- Cu3Te2Se (Pmmn): r²SCAN+rVV10 plasma energy (minimum over polarisation directions) 2.75 eV, total solar absorptance of a smooth, flat surface 39 %, quasi-static Q_LSPR (−ε1/ε2) at 633 nm 2.33, R at 633 nm 78 %, visible light transmission (VLT) at 10 nm film thickness 81 %, reflectance difference between polarizations at 633 nm 17 points